RPBE//rev-vdW-DF2 gives the reaction CH2NH2* → CH2* + NH2* on Si-terminated HfSi(210) (axes b < c < a) (remark: not checked against measurements) a reaction energy with each species adsorbed separately of -0.61 eV. r2SCAN+rVV10 predicts that the band of the antisymmetric C-H stretch of CH3 bonded to Si (6 modes per cell) at the reacting site after the step O-H* + SiMe3(NMe2) → O-SiMe3* + HNMe2 on hydroxyl-covered (0001) face of alpha-Al2O3 with 15.3 bridged OH groups/nm² (lateral cell size 1.4 nm²) (remark: such values missed their lab check in r2SCAN+rVV10; the product may have lower forms) has a min. harmonic freq. in the band of 3071 cm⁻¹, a maximum harmonic wavenumber among the band's modes of 3122 cm⁻¹, a harmonic frequency ω seen with the IR field perpendicular to the surface plane of 3083 cm⁻¹ and a harmonic vibrational wavenumber for polarisation in the surface plane of 3089 cm⁻¹. ωB97M-V//r2SCAN+rVV10 gives the etch step *OH + *OH → *O + H2O(g) (H2O forming from OH and a neighbouring OH; once the site has reacted with 2 HBr) on bare SrO-terminated tetragonal SrTiO3(001) (lateral cell area of 1.21 nm²) (remark: not checked against measurements; the initial surface may have a lower form; the product is barely a minimum) a surface reaction energy before product desorption of 0.42 eV. HSE06 on r2SCAN geometries gives a Zn atom (neighbours O at 1.89, 1.95 and 1.99 Å; nearest metal In at 2.80 Å; 1.53 Å from the defect) at an O vacancy (charge +1; the missing O was bonded to 1 In and 2 Zn; nearest metals Zn at 1.5 Å, In at 2.0 Å, Zn at 2.6 Å, Zn at 3.3 Å and Zn at 3.4 Å) in In-Ga-Zn oxide (amorphous, 2:1:3 metal atomic ratio) (remark: not checked against measurements; a learned potential made the glass; it may ionize in a larger cell; the isotropic part lacks core polarization; this form is never the stable one in HSE06) a ⁶⁷Zn Fermi contact coupling constant of 70.6 MHz, a ⁶⁷Zn hyperfine principal value (smallest in magnitude) of 62.4 MHz, a zinc-67 principal hyperfine parameter A of intermediate magnitude of 66.6 MHz and a ⁶⁷Zn HFC tensor principal value of greatest magnitude of 82.8 MHz. r2SCAN predicts that Cu at the coincidence interface of Ru(0001) with O-terminated α-quartz SiO2(0001) (one solute atom per 0.82 nm², matched at 13:4 surface cells, rotated by 13.9°, SiO2 strained by -0.9% and -0.9%) (remark: not checked against measurements; an idealized interface, with no sites tried inside the SiO2; the fracture surfaces are metastable; the bare oxygen-rich face may have a lower form) has a free-surface segregation energy of a substitutional solute in ruthenium, segregated to the Ru fracture surface (negative if bound) of -0.97 eV. CCSD(T)//ωB97X-D3(BJ) predicts that gaseous HfI3 (name: hafnium triiodide) (remark: not checked against measurements; a ground state's spin is unsure; probably a little low, as the bonds to iodine come out too short) has an anion VDE of 1.55 eV. HSE06 on r2SCAN+rVV10 geometries gives a free-standing (010) film of 6 cation layers cut from monoclinic (P21/c) HfO2 (with 1 × (O replaced by 2 Cl) on each face per 26 Å² cell) (remark: this method missed its lab check; the k-mesh can miss a band edge) a bulk-referenced ionization potential (average of the two surfaces) of 9.32 eV. r2SCAN+rVV10 predicts that HfCl4 adsorbed on a full inhibitor layer of benzenethiol (bound by PhSH → C6H5* + S* + ½ H2; 2.0 per nm²), less one molecule per cell, on clean W(110) surface (lateral cell area: 1.48 nm²) (remark: not checked against measurements) has a molecular adsorption energy, E(surface + molecule) − E(surface) − E(molecule) of -2.65 eV. r2SCAN predicts that an In atom (neighbours O at 2.06, 2.07, 2.09, 2.19 and 2.23 Å; nearest metal Zn at 3.00 Å) in amorphous InGaZnO4 generated with a cooling rate of 3 K/ps (defect-free, melt-quenched sample 2) (remark: not checked against measurements; a learned potential made the glass) has an initial-state chemical shift of the In 1s binding energy from its mean in the defect-free film of -0.09 eV. r2SCAN ΔSCF on r2SCAN+rVV10 geometries gives an N atom (bonded to H and 2 C, and to Ru of the surface) of intact adsorbed HNMe2 on clean Ru(0001) surface (at a coverage of 0.99/nm²) (remark: its lab check passed, but had no case like this) a N 1s core-level binding energy (CLBE, Fermi-level reference, aligned to one measured peak) of 399.89 eV. r2SCAN+rVV10 gives vacancy-compensated Er-doped Hf0.5Zr0.5O2 (monoclinic, P21/c) with 18.8% Er on cation sites and 4.69% vacancies on O sites (no applied stress, one SQS realization with cell contents Hf13Zr13Er6O61) (remark: not checked against measurements; the polar phase is strongly distorted; a more distorted form of the stress-free polar phase is lower) an energy difference from the polar Pca2_1 phase, E − E(Pca2_1) of -9.8 meV per formula unit. HSE06 gives monoclinic (P21/c) ZrO2 with Y on 3.12% of the cation sites, Sc on 3.12% of the cation sites and compensating vacancies on 1.56% of the O sites (stress-free, one quasi-random Zr30YScO63 cell) (remark: not checked against measurements) a tr(ε∞)/3 of 4.45. ωB97X-D3(BJ) gives gaseous GeCl2(OEt)⁻ (singlet, anion of: dichloro(ethoxo)germanium) a Hirshfeld charge of the germanium atom of 0.11 e, a Hirshfeld atomic charge of each Cl of -0.37 e and a q_Hirshfeld(OEt) of -0.37 e. optB88-vdW//rev-vdW-DF2 gives an adlayer of atomic N on Al-terminated Al3Ta(110) (1.4 nm² cell) (remark: not checked against measurements; the surface itself rearranges; at best metastable in rev-vdW-DF2; lies above a mixture of thinner and denser layers in rev-vdW-DF2; may be far too high, as forms that rebuild the surface were set aside) an average formation energy per adsorbate with respect to N2 gas, 8.6 adsorbates/nm² of -1.00 eV and an average formation energy per adsorbate with respect to N2 gas, 10.8 adsorbates/nm² of -0.99 eV. r2SCAN+rVV10 predicts that the non-polar Pbcn phase of HfO2 with 6.25% of the cations replaced by Er and 1.56% of the O sites vacant for charge compensation (no applied stress, one SQS realization with cell contents Hf30Er2O63) (remark: not checked against measurements) has an energy difference from the polar Pca2_1 phase, E − E(Pca2_1) of 91.3 meV per formula unit. B2GP-PLYP-D3(BJ)//ωB97X-D3(BJ) predicts that the gas-phase dissociative ionization e⁻ + Ti(NHMe)(OMe)3 → Ti(NHMe)(OMe)2⁺ + OCH3 + 2 e⁻ (remark: not checked against measurements) has a thermochemical threshold Eth(0 K) of 10.31 eV. r2SCAN on PBEsol geometries gives anti-site disordering in Al3Zr [I4/mmm, No. 139] (tetragonal D0_23, chemical long-range order 0.00 (ordered: 1, random: 0)) (remark: the lattice partly rebuilt itself on relaxing; a cell changed shape, which a film might not allow) an approximate Zr share of the projected DOS at the Fermi level of 73 % and an approximate Al share of the projected DOS at the Fermi level of 27 %. optB88-vdW//rev-vdW-DF2 predicts that the reaction SiN(C(CH3)(NCH3))(CH3)* → Me-amd* + Si* on Si-terminated CoSi2(111) (Me-amd: N,N'-dimethylacetamidinate) (remark: not checked against measurements) has a reaction energy with each species adsorbed separately of 0.47 eV. r2SCAN gives O segregated at the Σ3 (112)[1-10] symmetric tilt grain boundary in fcc Ir (one segregated atom for every 0.72 nm² of boundary) (remark: this method missed its lab check) an E_seg at the most favorable segregation site, relative to a substitutional site in bulk Ir (negative if bound) of -0.66 eV. r2SCAN+rVV10//rev-vdW-DF2 predicts that SiFI3* → SiI3* + F* on the Si-terminated tetragonal WSi2(112) surface (remark: not checked against measurements) has a reaction energy with each species adsorbed separately of -1.61 eV. DD-PBE0 on HSE06 geometries gives a C vacancy defect complexed with a Si vacancy defect in 4H-SiC (4H polytype, charge -1, spin 1/2, on the quasi-cubic site of C and the quasi-cubic site of Si, about Cs symmetry, nucleus: Si with 4 C at 1.82 to 1.90 Å, 1.82 Å from the atom with the most spin, mean of 2 alike) a spin density integrated over the atom's Voronoi cell of 0.008 electrons. r2SCAN predicts that Al at the coincidence interface of Rh(111) with N-terminated TiN(111) (substituting on the most compressed Rh site, one solute atom per 1.00 nm², matched at 16:13 surface cells, rotated by 13.9°, TiN strained by -0.4% and -0.4%) (remark: not checked against measurements; an idealized interface, with no sites tried inside the TiN) has a dopant or impurity segregation energy, bulk Rh substitutional site as zero (negative if trapped) of -0.19 eV. r2SCAN on HSE06 geometries predicts that Mg at the Al position in wurtzite AlN [P63mc, No. 186] (charge 0, spin 1/2, about C3v symmetry, nucleus: Al with 4 N at 1.89 to 1.90 Å, 2.87 Å from the atom with the most spin) (remark: rough, as it's sensitive to the k-mesh; the isotropic part lacks core polarization) has a ²⁷Al Fermi contact coupling A_iso of 5.83 MHz and a ²⁷Al anisotropic hyperfine constant b (A∥ = a + 2b) of 0.40 MHz. CCSD(T)//ωB97X-D3(BJ) predicts that gaseous B(SiMe3)Cl2 (name: dichloro(trimethylsilyl)borane) (remark: not checked against measurements) has an ionization energy without geometry relaxation of 9.81 eV, an adiabatic IE of 8.90 eV, an EA_vert of 0.16 eV, an adiabatic EA of 0.60 eV and an anion VDE of 1.12 eV.